| crystal | system | theory | remark | Fermi contact term for ⁶⁹Ga [MHz] | anisotropic part (A∥ − a_iso)/2 of the ⁶⁹Ga hyperfine interaction [MHz] |
|---|---|---|---|---|---|
| wurtzite GaN | F_i-F_i pair, charge -1, spin 1/2, about Cs symmetry, nucleus: Ga with 4 N at 1.96 to 1.97 Å, 1.96 Å from the atom with the most spin | r2SCAN on HSE06 geometries | the isotropic part lacks core polarization; in a test radical the isotropic part was over 25% off the all-electron value | -53.3 | 0.93 |